formula  case  theory  remark  result
layer of adsorbed CH3O on the Al/Cu-terminated (001) facet of η2-CuAl (lattice axes ordered b < c < a)  supercell area of 1.23 nm²  RPBE//rev-vdW-DF2  not checked against measurements  coverage-dependent average formation energy per adsorbate, θ = 0.8 nm⁻², relative to CH4, H2O and H2 in the gas phase 0.24 eV
an adlayer of Me-amd on Al-terminated Ni2Al3(10-11)  1.93 nm² cell, Me-amd: N,N'-dimethylacetamidinate  r2SCAN+rVV10//rev-vdW-DF2  not checked against measurements; a forced packing, past saturation  coverage-dependent average formation energy per adsorbate, θ = 4.1 nm⁻², relative to CH4, NH3 and H2 in the gas phase 3.39 eV
an adlayer of atomic B on Ir(100)  1.19 nm² cell  r2SCAN+rVV10//rev-vdW-DF2  the surface itself rearranges; lies above a mixture of thinner and denser layers in rev-vdW-DF2  average formation energy per adsorbate with respect to BH3 and H2 gases, 13.4 adsorbates/nm² -1.94 eV
SiH* on Rh(100)  supercell area of 1.16 nm²  rev-vdW-DF2  a forced packing, past saturation  average formation energy per adsorbate with respect to SiH4 and H2 gases, 14.6 adsorbates/nm² -1.68 eV